{"compound": "MnPd4", "space_group": "I4/m", "system": "(110) surface, ending in Pd over Mn", "method": "r2SCAN meta-GGA", "WF [eV]": 4.41}